Computed values

According to r2SCAN, Ba$_2$Fe$_2$OS$_2$F$_2$ (I4/mmm) has a minimum iron–oxygen bond distance d$_{min}$ of 2.05 angstrom, a minimum barium–fluorine bond distance d$_{min}$ of 2.61 angstrom and a minimum iron–sulfur bond distance d$_{min}$ of 2.63 angstrom.